First-principles data

According to BEEF-vdW, ZnN [F-43m] has a density of states within about 0.2 eV of the Fermi level of 0.846 states/eV per atom and a mean Fermi velocity of 4.182 10⁵ m/s.
At the r2SCAN level, LaIrPt [Imma] (keeping the LaIrNi lattice) shows a density of states within about 0.2 eV of the Fermi level of 0.585 states/eV per atom, a Drude plasma energy (mean over directions) of 3.989 eV and a resistivity times mean free path, ρλ (mean over directions) of 14.09 10⁻¹⁶ Ω m².
At the LDA level, InAsS₄ [I-4] shows a shear modulus (Hill average) of 13.24 GPa, a Young's modulus (Hill average) of 34.09 GPa, an elastic constant C11 of 40.20 GPa, an elastic constant C12 of 11.56 GPa and an elastic constant C13 of 26.06 GPa.
At the r2SCAN level, LiHf₂N₃ [P-3m1] shows a formation energy of -1.8 eV/atom.